- protolytic elimination of CH4 from AlH(CH3)2 + H2O2 to form AlH(CH3)(OOH) in the gas phase: ωB97M-V//ωB97X-D3(BJ) enthalpy change from reactants to products at 298 K -155.8 kJ/mol, reaction Gibbs energy Δ_rG at 100 °C and 1 bar -142.0 kJ/mol, reaction Gibbs energy Δ_rG at 200 °C and 1 bar -138.6 kJ/mol, reaction Gibbs energy Δ_rG at 300 °C and 1 bar -135.2 kJ/mol, reaction Gibbs energy Δ_rG at 400 °C and 1 bar -131.8 kJ/mol